{"compound": "Y2NiO4", "space_group": "I4/mmm", "method": "DFT-PBEsol", "theoretical energy band gap [eV]": 0.0}
{"compound": "NbWAl10", "space_group": "P312", "system": "+0.75% biaxial strain in the (0001) plane", "method": "DFT (LDA)", "theoretical energy band gap [eV]": 0.0}
{"compound": "ScPb2SbO6", "space_group": "I4/mmm", "method": "DFT-PBEsol", "theoretical energy band gap [eV]": 2.6}
{"compound": "Ca2Si", "space_group": "Fm-3m", "method": "DFT-PBE", "theoretical energy band gap [eV]": 0.6, "observed": "Ca2Si (Pnma): band gap 0.9 eV (298 K)"}
{"compound": "Ga2InAl5Sb2As6", "space_group": "Pm", "system": "uniaxial strain ∥ [010]: +2%", "method": "DFT-PBE", "theoretical energy band gap [eV]": 0.7}
{"compound": "WHfO5", "space_group": "Pm", "system": "strained +2.4% in shear between [010] and [001]", "method": "HSE06@PBE", "theoretical energy band gap [eV]": 3.3}
{"compound": "cubic Mg2Ge", "method": "DFT-r2SCAN", "theoretical energy band gap [eV]": 0.4, "observed": "band gap 0.57 eV"}
{"compound": "Hg5S4Se", "space_group": "Cm", "method": "vdW-DF-cx", "theoretical energy band gap [eV]": 0.0}
{"compound": "hexagonal MoSi2", "method": "HSEsol", "theoretical energy band gap [eV]": 0.5}
{"compound": "AgNb", "space_group": "P4/mmm", "system": "keeping the NbRu lattice", "method": "WC", "theoretical energy band gap [eV]": 0.0}
{"compound": "defect chalcopyrite In2ZnSe4", "method": "DFT-r2SCAN", "theoretical energy band gap [eV]": 1.5, "observed": "band gap 1.82 eV (defect chalcopyrite, 298 K)"}
{"compound": "wurtzite GaN", "space_group": "P63mc", "method": "HSEsol", "theoretical energy band gap [eV]": 3.2, "observed": "band gap 3.39 eV (2H, 300 K)"}
{"compound": "Ti3HfO8", "space_group": "C222", "system": "+1.5% (100) biaxial strain", "method": "DFT (LDA)", "theoretical energy band gap [eV]": 2.3}
{"compound": "SnTi3S8", "system": "sheet, keeping the Zr3SnS8 lattice", "method": "DFT-PBE", "theoretical energy band gap [eV]": 0.0}
{"compound": "Nb2SrPbO6", "space_group": "P4/mmm", "method": "DFT-PBE", "theoretical energy band gap [eV]": 0.0}
{"compound": "cubic BP", "method": "GW (G0W0 from PBEsol)", "theoretical energy band gap [eV]": 1.9, "observed": "band gap 2.0 eV (298 K)"}
{"compound": "Zr2HfS5Se", "space_group": "P3m1", "method": "PBE+D3(BJ)", "theoretical energy band gap [eV]": 0.3}
{"compound": "TiSiO4", "space_group": "Cmmm", "method": "GW (G0W0 from PBE)", "theoretical energy band gap [eV]": 2.8}
{"compound": "Nb5Ta5N12", "space_group": "P321", "system": "keeping the Ta5V5N12 lattice", "method": "DFT-PBEsol", "theoretical energy band gap [eV]": 0.0}
{"compound": "NbCrSe4", "space_group": "Cmmm", "method": "DFT-PBE", "theoretical energy band gap [eV]": 0.0}
{"compound": "MoW3S5Se3", "space_group": "Pm", "system": "under 4 GPa", "method": "rev-vdW-DF2", "theoretical energy band gap [eV]": 0.7}
{"compound": "tetragonal SrHfO3", "space_group": "I4/mcm", "method": "DFT-PBE", "theoretical energy band gap [eV]": 4.1, "observed": "SrHfO3 (cubic perovskite, Pm-3m): band gap 6.1 eV"}
{"compound": "rutile TiO2", "space_group": "P42/mnm", "system": "+1.5% biaxial strain in the (001) plane", "method": "DFT-r2SCAN", "theoretical energy band gap [eV]": 2.2, "observed": "unstrained TiO2 (rutile, P42/mnm): band gap 3.1 eV (bulk)"}
{"compound": "8H-ZnS", "space_group": "P63mc", "system": "+2% biaxial strain in the (0001) plane, other dimensions held", "method": "HSE06@PBE", "theoretical energy band gap [eV]": 3.2, "observed": "unstrained ZnS (8H, P63mc): band gap 3.83 eV"}
{"compound": "cubic ZrO2", "space_group": "Fm-3m", "method": "HSE06@PBE", "theoretical energy band gap [eV]": 5.3, "observed": "band gap 5.7 eV (cubic)"}
{"compound": "SnHfO3", "space_group": "Pm-3m", "method": "PBE0@PBE", "theoretical energy band gap [eV]": 3.4}
{"compound": "SiMo4Ge7", "space_group": "Pm", "system": "+0.5% (001) biaxial strain", "method": "DFT-PBEsol", "theoretical energy band gap [eV]": 0.0}
{"compound": "TaBiSn2O6", "space_group": "Fm-3m", "system": "keeping the Pb2BiTaO6 lattice", "method": "DFT-r2SCAN", "theoretical energy band gap [eV]": 0.7}
{"compound": "Cu2Ag2PF", "space_group": "P4mm", "method": "AM05", "theoretical energy band gap [eV]": 0.0}
{"compound": "YCsO2", "space_group": "P63/mmc", "method": "DFT-PBE", "theoretical energy band gap [eV]": 2.9}
{"compound": "SnGeRhVS6", "system": "sheet", "method": "DFT-PBEsol", "theoretical energy band gap [eV]": 0.5}
{"compound": "Sc2O3", "space_group": "Ia-3", "system": "keeping the In2O3 lattice", "method": "DFT-PBE", "theoretical energy band gap [eV]": 3.7, "observed": "unstrained Sc2O3 (Ia-3): band gap 5.7 eV"}